Calculated properties

Task: estimate the PBEsol+D3(BJ) result for ordered In0.5Ga0.25Al0.25Sb0.75P0.25 (P1) (remark: doubtful: it includes the strain energy of another functional's geometry).
Answer: ΔE_mix vs. I-4 In2GaAlP4 and I-4 In2GaAlSb4 20.26 meV atom⁻¹